DFT-HSE06 run on Sn6Cu4AuCo (space group P-3m1), (10-10) surface plane, t_film = 7.1 Å finished: work function Φ = 4.2 eV
DFT-PBEsol run on ordered Zr0.5Ti0.5Mn2 (space group P-3m1), (10-10) surface plane, t_film = 12.4 Å finished: work function Φ = 3.7 eV
DFT-r2SCAN run on SnCuAg (space group I4/mmm), (100) surface plane, t_film = 8.2 Å finished: work function Φ = 4.4 eV
GAM run on Al4Ag2La3, (001)-cut slab, roughly 8 angstroms thick, using the ordered phase's crystallographic axes, outermost aluminum atoms replaced by indium finished: work function Φ = 3.3 eV
DFT-PBEsol run on UAu2 (space group P6/mmm), (10-10) surface, 4.1 Å film (remark: not the ground state) finished: work function Φ = 4.9 eV
r2SCAN+D3(BJ) run on Zn2CuMgSe4 (space group I-42m), (100) surface plane, t_film = 14.0 Å finished: work function Φ = 5.4 eV
DFT-PBEsol run on PtBa (space group P6_3/mmc), (11-20) surface plane, t_film = 5.0 Å (remark: doubtful) finished: work function Φ = 0.2 eV
r2SCAN+SOC run on Al2Mo3Ti3 (space group R32), (10-10) surface plane, t_film = 8.1 Å finished: work function Φ = 4.0 eV
r2SCAN+rVV10 run on Zr3CAs (space group Cmcm), (110) surface plane, t_film = 13.3 Å finished: work function Φ = 3.5 eV
rev-vdW-DF2 run on AuCaAs (space group P-6m2), (11-20) surface plane, t_film = 10.8 Å (remark: doubtful) finished: work function Φ = 4.0 eV
DFT-r2SCAN run on NbTiZr2N4 (space group P-6m2), (11-20) surface plane, t_film = 4.6 Å finished: work function Φ = 3.7 eV
r2SCAN+SOC run on Ag2PdSn (space group P-6m2), (11-20) surface, 9.0 Å film finished: work function Φ = 4.3 eV
WC run on CuTiSb (space group I4/mmm), (001) surface plane, t_film = 6.7 Å finished: work function Φ = 3.8 eV
DFT-r2SCAN run on V11Mo (space group Immm), (001) surface, 19.0 Å film finished: work function Φ = 4.9 eV
DFT-HSE06 run on Cu2Sb2Se5, sheet finished: work function Φ = 5.8 eV
DFT (LDA) run on Cu2Mg2Ca, (010)-cut slab, roughly 9 angstroms thick, using the ordered phase's crystallographic axes, outermost magnesium atoms replaced by mercury finished: work function Φ = 3.5 eV
DFT-PBEsol run on Rh2Cr, (001)-cut slab, thickness ~11 Å, W replacing the outermost Cr atoms finished: work function Φ = 5.1 eV
DFT-r2SCAN run on L1₂-ordered AgPd3, (111) surface plane, t_film = 11.3 Å finished: work function Φ = 5.1 eV
r2SCAN-L run on Ti2SiAsTe2 (space group P-4m2), 2D sheet, thickness of 2 layers finished: work function Φ = 4.7 eV
DFT-r2SCAN run on MnIr5, (010) film, about 11 Å thick, with Co for the outermost Ir (remark: doubtful) finished: work function Φ = 4.2 eV
optB88-vdW run on HfZr4Zn5 (space group P4/mmm), (110) surface, 4.6 Å film finished: work function Φ = 4.2 eV
DFT-PBEsol run on Ga6RhSr2, (10-10)-cut slab, roughly 10 angstroms thick, using the ordered phase's crystallographic axes, outermost gallium atoms replaced by indium finished: work function Φ = 3.0 eV
DFT-r2SCAN run on V4N3, (100)-cut slab, thickness ~8 Å, Cr replacing the outermost V atoms (remark: doubtful) finished: work function Φ = 3.7 eV
DFT-r2SCAN run on AgPt2Sc4 (space group R-3m), (0001) surface plane, t_film = 14.8 Å finished: work function Φ = 2.7 eV